{"compound": "CdHgSSe", "space_group": "P3m1", "system": "(11-20) surface, 4.2 Å film", "method": "DFT (LDA)", "E_surf [J/m²]": 0.32}
{"compound": "Co", "system": "(111) film, about 8 Å thick, with Au for the outermost Co", "method": "PW91", "net spin moment [μ_B/atom]": 0.83}
{"compound": "FeSi-type RuSi", "space_group": "P2₁3, No. 198", "system": "(001) surface plane, 4.7 Å film", "method": "WC", "remark": "doubtful: it includes the strain energy of another functional's geometry", "E_surf [J/m²]": 2.26}
{"compound": "InGaSeTe", "space_group": "Cm, No. 8", "method": "HSE06@PBE", "calculated minimum direct band gap [eV]": 0.821}
{"compound": "K₄PtNi", "space_group": "R3̄m, No. 166", "system": "(112̄0) surface plane, 5.3 Å film", "method": "DFT-PBEsol", "remark": "doubtful: the smearing may have much effect on the result", "net spin moment [μ_B/atom]": 0.01}
{"compound": "MgZn₂O₃", "space_group": "P3m1, No. 156", "system": "neutral O self-interstitial, 36-atom cell, from the pure elements", "method": "DFT-PBE", "remark": "doubtful: it includes the strain energy of another functional's geometry", "defect formation enthalpy ΔHf [eV]": 1.83}
{"compound": "V₂HfTa₂C₅", "space_group": "Imm2, No. 44", "system": "(010) surface plane, 6.6 Å film", "method": "DFT-PBE", "E_surf [J/m²]": 1.37}
{"compound": "NiNbO₄", "space_group": "P2/c, No. 13", "system": "(010) surface plane, 10.9 Å film", "method": "r²SCAN+rVV10", "E_surf [J/m²]": 1.47}
{"compound": "ScNbSi₂", "space_group": "Pmn2₁, No. 31", "system": "(100) surface plane, 3.7 Å film", "method": "DFT (LDA)", "ionization energy [eV]": 4.04}
{"compound": "half-Heusler MgAgSb", "method": "PBE+D3(BJ)", "average DOS within approximately ±0.2 eV of the Fermi level [states/eV per atom]": 0.168, "mean Fermi velocity ⟨vF⟩ [10⁵ m/s]": 7.316}
{"compound": "MgHgO2", "space_group": "P3m1", "system": "(11-20) surface, 5.1 Å film", "method": "DFT-PBEsol", "E_surf [J/m²]": 0.71}
{"compound": "LiTaO₃", "space_group": "Cmcm, No. 63", "system": "(010) surface plane, 15.0 Å film", "method": "DFT-PBEsol", "mean NN distance [angstrom]": 1.881, "separation of the film's two opposite outermost atomic planes [angstrom]": 13.56, "separation of the closest pair of atoms [angstrom]": 1.784}
{"compound": "ZrTa₂", "space_group": "I4/mmm, No. 139", "system": "(100) surface plane, 5.0 Å film", "method": "WC", "calculated electronic band gap [eV]": 0.00}
{"compound": "Li₄SO", "space_group": "P4/mmm, No. 123", "method": "DFT-PBEsol", "mean high-frequency relative permittivity": 3.651}
{"compound": "IrRhPd₂", "space_group": "C2/m, No. 12", "system": "(010) surface plane, 8.1 Å film", "method": "DFT-PBEsol", "mean NN distance [angstrom]": 2.602, "separation of the film's two opposite outermost atomic planes [angstrom]": 6.840, "separation of the closest pair of atoms [angstrom]": 2.520}
{"compound": "Ru₂Al₃", "space_group": "I4/mmm, No. 139", "system": "(001) surface plane, 7.2 Å film", "method": "DFT-PBE", "E_vac − EF [eV]": 3.38}